First-principles data

DFT (LDA) gives antipolar orthorhombic (Pbca) HfO2 doped with 6.25 cat.% In, charge-compensated by oxygen vacancies on 1.56% of the O sites (in-plane cell vectors of the polar phase's (111) plane scaled by -2% biaxial strain, own orientation of lowest energy, one special quasi-random Hf30In2O63 cell) (remark: not checked against measurements) a ΔE relative to the polar Pca2_1 film of -11.4 meV per formula unit.
r²SCAN+rVV10 predicts that the P21/c monoclinic phase of ZrO2 with Sn dopants occupying 6.25% of cation sites (in-plane cell vectors of the polar phase's (001) plane scaled by -2% biaxial strain, own orientation of lowest energy, one special quasi-random Zr30Sn2O64 cell) (remark: not checked against measurements) has a ΔE relative to the polar Pca2_1 film of -24.2 meV per formula unit.
DFT-r2SCAN gives monoclinic (P21/c) ZrO2 with Be on 3.12% of the cation sites and compensating vacancies on 1.56% of the O sites (clamped to the polar phase's (111) plane at +2% biaxial strain, in its own lowest orientation, one quasi-random Zr31BeO63 cell) (remark: not checked against measurements) a ΔE relative to the polar Pca2_1 film of -19.0 meV per formula unit.
r²SCAN+rVV10 gives tetragonal P42/nmc ZrO2 with Ga substituting 6.25% of the cation sites and charge-compensating vacancies on 1.56% of the O sites (in-plane cell vectors of the polar phase's (001) plane scaled by -1% biaxial strain, own orientation of lowest energy, one special quasi-random Zr30Ga2O63 cell) (remark: this method missed its lab check) a ΔE relative to the polar Pca2_1 film of -6.1 meV per formula unit.
DFT-r2SCAN gives antipolar orthorhombic (Pbca) Hf0.5Zr0.5O2 doped with 6.25 cat.% Mg, charge-compensated by oxygen vacancies on 3.12% of the O sites (in-plane cell vectors of the polar phase's (111) plane scaled by 0% biaxial strain, own orientation of lowest energy, one special quasi-random Hf15Zr15Mg2O62 cell) (remark: not checked against measurements) a ΔE relative to the polar Pca2_1 film of -9.2 meV per formula unit.
DFT (LDA) predicts that cation-codoped polar orthorhombic Hf0.5Zr0.5O2 containing Y (6.25% of cation sites) and Ta (6.25% of cation sites) (in-plane cell vectors of the polar phase's (001) plane scaled by -2% biaxial strain, own orientation of lowest energy, one special quasi-random Hf14Zr14Y2Ta2O64 cell) (remark: not checked against measurements) has a ΔE relative to the polar Pca2_1 film of -23.9 meV per formula unit.
DFT-r2SCAN predicts that m-phase Hf0.5Zr0.5O2 with P21/c symmetry (in-plane cell vectors of the polar phase's (011) plane scaled by +3% biaxial strain, own orientation of lowest energy, one special quasi-random Hf16Zr16O64 cell) (remark: not checked against measurements) has a ΔE relative to the polar Pca2_1 film of -15.3 meV per formula unit.
DFT-r2SCAN predicts that tetragonal (P42/nmc) ZrO2 with N on 3.12% of the anion sites and compensating vacancies on 1.56% of the O sites (clamped to the polar phase's (111) plane at 0% biaxial strain, in its own lowest orientation, Zr32O61N2 cell) (remark: the same calculation in r2SCAN+rVV10 missed its lab check) has a ΔE relative to the polar Pca2_1 film of 16.5 meV per formula unit.
DFT-PBEsol gives O-deficient, La-doped monoclinic HfO2 (P21/c), 6.25% of cation sites holding La and 1.56% of O sites empty for charge neutrality (in-plane cell vectors of the polar phase's (001) plane scaled by 0% biaxial strain, own orientation of lowest energy, one special quasi-random Hf30La2O63 cell) (remark: not checked against measurements) a ΔE relative to the polar Pca2_1 film of -27.3 meV per formula unit.
DFT-r2SCAN gives antipolar orthorhombic (Pbca) HfO2 with uncompensated vacancies on 3.12% of the O sites (clamped to the polar phase's (111) plane at 0% biaxial strain, in its own lowest orientation, Hf32O62 cell) (remark: not checked against measurements) a ΔE relative to the polar Pca2_1 film of -15.9 meV per formula unit.
DFT-r2SCAN predicts that antipolar orthorhombic (Pbca) ZrO2 doped with 6.25 cat.% Ba, charge-compensated by oxygen vacancies on 3.12% of the O sites (in-plane cell vectors of the polar phase's (001) plane scaled by -2% biaxial strain, own orientation of lowest energy, one special quasi-random Zr30Ba2O62 cell) (remark: not checked against measurements) has a ΔE relative to the polar Pca2_1 film of -46.0 meV per formula unit.
DFT-PBEsol predicts that Sn-doped orthorhombic Pbcn Hf0.5Zr0.5O2 with 6.25% of cation sites doped (in-plane cell vectors of the polar phase's (111) plane scaled by +2% biaxial strain, own orientation of lowest energy, one special quasi-random Hf15Zr15Sn2O64 cell) (remark: not checked against measurements) has a ΔE relative to the polar Pca2_1 film of 44.9 meV per formula unit.